Simulation summary

formula  space group  case  method  remark  result  observed
tetragonal MoZn2Al  P4/mmm  [100], [001] shear strain component = +3%  GGA-PBEsol  without LO-TO splitting  highest optical phonon frequency at Γ 341 cm-1  -
tetragonal Ir2CuAl  P4/mmm  -  GGA-PBEsol  -  frequency of the lowest Γ-point optical mode (negative values denote imaginary frequencies) 72.38 cm-1; basal-plane ρe-ph at 300 K 17.78 μΩ cm; ρph(300 K) along c 17.81 μΩ cm; dimensionless electron–phonon coupling λel-ph 0.349; electronic mean free path ℓ at 300 K 4.970 nm  -
NiWS4  P2/c  -  r²SCAN  -  crystal density 6.183 g/cm³; average distance from each atom to its closest neighbor 2.298 angstrom; lattice parameter a 5.153 angstrom; lattice constant b 6.644 angstrom; c-axis length 5.819 angstrom; lattice parameter β (conventional cell) 91.33 degrees  -
HfTiRuPtSb2  Cc  +1.6% uniaxial strain along [010]  GGA-PBEsol  -  strain energy per atom 2.701 meV/atom; uniaxial normal stress (compression negative) 2.751 GPa  -
tetragonal Cu2HgPbTe4  I-42m  -  BEEF-vdW  -  cell volume per atom 33.2 Å3/atom  -
tetragonal Ir2CuZn5  I4/mmm  -  GGA-PBEsol  without LO-TO splitting  highest optical phonon frequency at Γ 243 cm-1  -
TiIrBi  F-43m  -  HSE  -  calculated minimum vertical band gap 1.451 eV; direction-averaged hole mass mh (harmonic mean) 0.401 m₀  -
monoclinic Ta2SiGe3  Cm  -  PET-OMAD-S (machine-learned potential)  -  polycrystalline shear modulus in the Voigt-Reuss-Hill approximation 101.0 GPa; VRH Young's modulus 249.2 GPa; Poisson's ratio νH in the Hill approximation 0.234; polycrystalline longitudinal sound velocity 5.181 km s⁻¹; transverse wave speed cT in a polycrystalline solid 3.053 km s⁻¹; Debye temperature from elastic wave velocities 403.7 K  -
BaGaSi  P-6m2  -  SG4  -  enthalpy of formation -0.51 eV per atom  -
tetragonal Rb2TiCl4Br2  I4/mmm  +2.4% (001) biaxial strain, out-of-plane dimension fixed  GGA-PBEsol  without LO-TO splitting  highest optical phonon frequency at Γ 327 cm-1  -
orthorhombic La4Pt2Cu3Ag3  Fmm2  -  PET-OMat-S (machine-learned potential)  -  enthalpy of formation -0.50 eV per atom  -
cubic Pt2CuLi  Fm-3m  at the lattice parameters of Pt2CuZn  r2SCAN+D3(BJ)-ATM  -  density of electronic states g(E) within roughly 0.2 eV on either side of the Fermi level 0.674 states/eV per atom; mean Fermi speed 3.965 10⁵ m/s  -
trigonal RbMoTeO6  P312  uniaxial strain ε = +0.5% along [0001]  r²SCAN  -  lattice parameter a 5.329 angstrom; c-axis length 6.212 angstrom; crystal density 4.402 g/cm³; average distance from each atom to its closest neighbor 2.063 angstrom; distance from oxygen to the closest atom in its first coordination shell 1.948 angstrom; longest O–X distance (X = first-shell neighbor) 1.976 angstrom  -
AgAl7  Fm-3m  -  EAM (force field)  -  bulk modulus K 88 GPa  -
wurtzite MgSe  -  biaxial ε∥ = -1.2%, (10-10) plane  GGA-PBEsol  -  calculated minimum vertical band gap 2.514 eV  unstrained MgSe (zinc blende, F-43m): band gap 4.05 eV (300 K)
orthorhombic Cs3TaS2Se2  Fmm2  biaxial ε∥ = +2%, (001) plane  DD-r2SCANH  -  calculated minimum vertical band gap 4.600 eV  -